First-principles data

crystal, space group, case, theory, remark, result, observed
o-HfO2, "Pca21, #29", "Sn interstitial (Sn(i)), in the lowest-lying minimum on its diffusion path", PBEsol, a rival form or path lies close; not checked against measurements, relaxation volume (charge 0) 27.7 Å³, -
H interstitial in 1:4:1 (In:Ga:Zn) amorphous In-Ga-Zn oxide, -, "simulation cell of 174 atoms, sample ID 3", r2SCAN + transition-state theory, "a learned potential made the glass; the activation energy is too high, to judge by measurements", "log10 of the defect's diffusivity in cm²/s (charge +1, at 100 °C) -19.6; log10 of the defect's diffusivity in cm²/s (charge +1, at 200 °C) -15.8; log10 of the defect's diffusivity in cm²/s (charge +1, at 300 °C) -13.4; log10 of the defect's diffusivity in cm²/s (charge +1, at 400 °C) -11.6", -
AlB2-type ScB2, "P6/mmm, #191", -, PBEsol, -, lattice constant a 3.1253 Å; lattice constant c 3.4863 Å, "a = 3.146, c = 3.517 Å (AlB2 type)"
CH2CHCCH adsorbed on Si-terminated PtSi(011) (axes b < a < c), -, -, RPBE//rev-vdW-DF2, the same calculation in rev-vdW-DF2 missed its lab check, adsorption energy (negative if bound) -2.11 eV; formation energy (against CH4(g) and H2(g)) 5.01 eV, -